DFT results

compound & symmetry & system & functional & remark & result \\
\hline
TiHg & Pmma & - & optB86b-vdW & - & magnetic moment 0.6 μB/atom \\
TaNb3Mo2C3 & P3m1 & - & DFT (PBEsol) & - & elastic constant C33 469.6 GPa; elastic constant C44 109.9 GPa; Poisson's ratio (Hill average) 0.276; longitudinal speed of sound in a polycrystal 6.744 km/s; transverse speed of sound in a polycrystal 3.754 km/s; elastic Debye temperature 526.1 K \\
Mg2Pb2SnS5 & R3m & -1.2% axial strain in the [0001] direction & DFT (r2SCAN) & - & volume 23 Å³/atom \\
TaTi3C2N2 & I4/mmm & - & DFT (PBEsol) & - & volume 10 Å³/atom \\
MnRuP4 & P2/m & - & DFT (PBEsol) & - & bulk modulus 184 GPa \\
ZrSi2C3 & P3m1 & - & DFT (r2SCAN) & - & density 4.134 g/cm³; mean distance to the nearest neighbour 1.949 Å; lattice constant a 3.234 Å; lattice constant c 16.27 Å; mean distance from the Zr site to its 4 nearest neighbours 2.127 Å \\
Nb2VRh & P4/mmm & - & hybrid DFT (HSE06) & - & formation energy -0.3 eV/atom \\
Al3Rh2 & P-3m1 & - & DFT (PBEsol) & - & lowest optical phonon at the zone centre (negative if imaginary) 168.6 cm⁻¹ \\
chalcopyrite magnesium silicon phosphide & - & +1% axial strain in the [110] direction & DFT (r2SCAN) & without LO-TO splitting & highest zone-center phonon 481 cm-1 \\
TiCo2Ge & I4/mmm & - & SOGGA11 & - & density of states within about 0.4 eV of the Fermi level 0.604 states/eV per atom; spin polarisation near the Fermi level -5.71 %; largest spin moment on one atom 1.014 μB \\
body-centered cubic molybdenum & - & +1.5% axial strain in the [001] direction & PET-MAD-S 1.6 (machine-learned potential) & - & energy relative to the unstrained cell 2.688 meV/atom; uniaxial stress, positive in tension 3.665 GPa \\
InGa4N4Sb & R3m & - & DFT (r2SCAN) & doubtful & density of states within about 0.2 eV of the Fermi level 0.126 states/eV per atom \\
Ba3Sr5Si16 & Pm & - & DFT (PBEsol) & - & formation energy -0.4 eV/atom \\
NaAgF2 & P2_1/m & uniaxial [100] strain of +2%, laterally clamped & DD-RSH-CAM & - & computed band gap 5.7 eV \\
ordered Ga0.4Al0.6As0.8Sb0.2 & R3m & - & PET-OMat-S (machine-learned potential) & without LO-TO splitting & highest zone-center phonon 359 cm-1 \\
F & C2/m & at 1.5 GPa & HSE06+D3 & - & volume 14 Å³/atom \\
ordered Sr0.5Ca0.5Sc2O4 & F-43m & - & DFT (r2SCAN) & - & lowest optical phonon at the zone centre (negative if imaginary) 156.2 cm⁻¹ \\
K2NiF4-type Ba2ZrO4 & - & at p = 12 GPa & DFT (r2SCAN) & without LO-TO splitting & highest zone-center phonon 611 cm-1 \\
V2Pd & Fd-3m & - & rSCAN & - & density of states within about 0.2 eV of the Fermi level 1.049 states/eV per atom \\
ordered Cd0.4Zn0.6S0.4Te0.6 & R3m & at p = 1 GPa & Stillinger-Weber (force field) & without LO-TO splitting & highest zone-center phonon 422 cm-1 \\
Sr2MnSO6 & Fm-3m & - & DFT (PBEsol) & not the ground state & computed band gap 0.4 eV \\
LaSeBr & P4/nmm & - & DFT-LDA & - & volume 26 Å³/atom \\
Sr2AlTaO6 & Fm-3m & on the lattice of Ba2AlTaO6 & AM05 & - & computed band gap 3.5 eV \\
TaTi2Ru3 & P4/mmm & - & hybrid DFT (HSE06) & - & density of states within about 0.2 eV of the Fermi level 0.246 states/eV per atom; shear modulus (Hill average) 126.7 GPa; Young's modulus (Hill average) 325.8 GPa; elastic constant C11 456.9 GPa; elastic constant C12 141.9 GPa; elastic constant C13 153.4 GPa \\